Calculated properties

According to r2SCAN meta-GGA, Ag25Bi3O18 in P-3 has an in-plane (ab) hole effective mass of 8.7 m_e and a mh* along c of 7.8 m_e.
According to r2SCAN meta-GGA, VNi2Pd6 in C2/m has a distance between the nearest vanadium and palladium atoms of 2.56 angstrom and a distance between the nearest nickel and palladium atoms of 2.59 angstrom.
At the r2SCAN meta-GGA level, TaV3Ga2C2 in P3m1 shows an intraband plasma frequency of 3.86 eV, an rms band velocity at the Fermi level of 3.72 ×10⁵ m/s, a bulk resistivity × electron mean free path of 13.3 ×10⁻¹⁶ Ω m², a plasma frequency along the direction where it is lowest of 2.43 eV, a largest intraband plasma frequency of 4.41 eV and a resistivity–mean free path product along the best axis of 10.5 ×10⁻¹⁶ Ω m².
According to HSE06 hybrid DFT, Rb3BaBi(P2O7)2 in P2_1 has a calculated bandgap of 6.36 eV.